| Formula | Symmetry | System | Functional | Result | experiment |
|---|---|---|---|---|---|
| Ga4GeSb2S | I-42m | - | r2SCAN+rVV10 | density 5.18 g/cm³; energy above competing phases 54 meV/atom; cohesive energy 3.34 eV/atom | - |
| TcCr7N16 | P-6m2 | - | r²SCAN | density 5.91 g/cm³; cohesive energy 4.75 eV/atom; states at Fermi level 0.093 per eV per atom | - |
| ordered CdSe0.5S0.5 | P3m1 | - | r2SCAN+rVV10 | density 5.23 g/cm³; energy above competing phases 8 meV/atom; cohesive energy 2.85 eV/atom | - |
| Na4AlSnSi2O12P | Cc | non-spin-polarized | r²SCAN | density 3.51 g/cm³; cohesive energy 5.32 eV/atom | - |
| ZrAuGe2 | P4/mmm | - | r2SCAN+rVV10 | density 10.18 g/cm³; cohesive energy 4.86 eV/atom; states at Fermi level 0.361 per eV per atom | - |
| Cd2GeSe4 | I-4 | - | r2SCAN+rVV10 | density 5.51 g/cm³; energy above competing phases -4 meV/atom; cohesive energy 3.06 eV/atom | - |
| MgAg2SiS4 | Pc | - | r²SCAN | density 3.79 g/cm³; energy above competing phases 3 meV/atom; cohesive energy 3.78 eV/atom | - |
| Al2CaAs2O7 | R32 | - | r²SCAN | density 3.41 g/cm³; energy above competing phases 16 meV/atom; cohesive energy 5.39 eV/atom | - |
| Cu2SrO2 | I41/amd | - | r²SCAN | density 5.61 g/cm³; energy above competing phases 29 meV/atom; cohesive energy 4.58 eV/atom | density 5.51 g/cm³ (single crystal, direct density measurement) |
| ScAl | Cmcm | - | r²SCAN | density 2.97 g/cm³; energy above competing phases 39 meV/atom; cohesive energy 4.25 eV/atom; states at Fermi level 0.64 per eV per atom | - |
| PdTeI | P42/mmc | - | r²SCAN | density 6.58 g/cm³; energy above competing phases -33 meV/atom; cohesive energy 2.90 eV/atom; states at Fermi level 0.28 per eV per atom | - |
| langasite-type CNGS | - | - | r2SCAN+rVV10 | density 4.17 g/cm³; energy above competing phases 20 meV/atom; cohesive energy 6.05 eV/atom | density 4.15 g/cm³ (langasite type, single crystal, 298 K) |